{"formula": "amorphous 1:3:6 indium-gallium-zinc oxide", "case": "O atom (bonded to 1 In, 1 Ga and 1 Zn; 3.67 Å from the defect) at interstitial H (charge -1; as a hydroxyl; nearest metals Ga at 2.3 Å, Zn at 2.4 Å, Zn at 2.5 Å, Zn at 2.6 Å and Zn at 2.6 Å)", "xc": "HSE06 on r²SCAN geometries", "remark": "such values missed their lab check; a learned potential made the glass; metals trap two of the electrons, and in HSE06 such forms are almost never as stable as charge +1; includes a lasting rearrangement of the glass", "nuclear quadrupole coupling constant C_Q of ¹⁷O [MHz]": 4.71}